DFT results

According to HSE06 on r²SCAN+rVV10 geometries, the zinc-blende phase of Al0.75Sc0.25N in which calcium substitutes for 2.08% of the cations and oxygen for 2.08% of the anions (fully relaxed, single Al35Sc12CaN47O SQS) (remark: not checked against measurements) has a valence band edge relative to the wurtzite VBM, with levels aligned at the anions of 0.13 eV and a conduction band edge position relative to the wurtzite conduction band edge, aligned at the anions of -0.72 eV.
At the HSE06 on r²SCAN+rVV10 geometries level, zinc and molybdenum co-doped zinc blende GaN, 25 at.% Zn and 8.33 at.% Mo on the cation sublattice (fully relaxed, single Ga32Zn12Mo4N48 SQS) (remark: not checked against measurements; an electronic state is unsure) shows a valence band edge relative to the wurtzite VBM, with levels aligned at the anions of -0.48 eV and a conduction band edge position relative to the wurtzite conduction band edge, aligned at the anions of 0.18 eV.
At the HSE06 on r²SCAN+rVV10 geometries level, strontium and germanium co-doped zinc blende GaN, 12.5 at.% Sr and 12.5 at.% Ge on the cation sublattice (fully relaxed, single Ga36Sr6Ge6N48 SQS) (remark: not checked against measurements) shows a valence band edge relative to the wurtzite VBM, with levels aligned at the anions of -0.14 eV and a conduction band edge position relative to the wurtzite conduction band edge, aligned at the anions of 0.00 eV.
At the HSE06 on r²SCAN+rVV10 geometries level, rock salt Zn0.67Mg0.33O with Zr on 4.17% of the cation sites and compensating vacancies on 4.17% of the cation sites (stress-free, one quasi-random Zn28Mg16Zr2O48 cell) (remark: not checked against measurements) shows a valence band edge relative to the wurtzite VBM, with levels aligned at the anions of 0.26 eV and a conduction band edge position relative to the wurtzite conduction band edge, aligned at the anions of 0.63 eV.